When Zr₂As₃PS₁₂ in Pm, no. 6 is calculated with DFT-PBEsol, the effective mass of electrons is 0.82 m0. When ordered ZnSe₀.₅Te₀.₅ in P3m1, no. 156 (under 6 GPa pressure) is calculated with HSE06@PBE, the calculated band-gap energy is 1.56 eV. In experiments on ZnSe0.5Te0.5 (alloy, F-43m) at ambient pressure, the band gap is 2.3 eV. We ran rigid-ion Morse (force field) on MgSnO3 in R32 (+2.4% uniaxial strain along [11-20]) and found that its average volume per atom is 11.5 A^3/atom. We ran DFT-PBEsol on Al₃NPSb in Cm, no. 8 (+1.5% axial strain along [100] at fixed cross-section) and found that its DOS within ~0.2 eV of EF is 0.182 states/eV per atom, its E(ε) − E(0) is 2.273 meV per atom and its uniaxial stress (tension positive) is 2.664 GPa.